Computed values

We ran r²SCAN on HSE06 geometries on Ba_{Hf} in monoclinic hafnium oxide (charge -1, spin 1/2, about C1 symmetry, nucleus: O with 1 O at 2.04 Å and 4 Hf at 2.12 to 2.75 Å, with the most spin) (remark: this charge is never the stable one) and found that its ¹⁷O quadrupole coupling constant is -7.01 MHz and its Voronoi spin population of the atom is 0.503 electrons.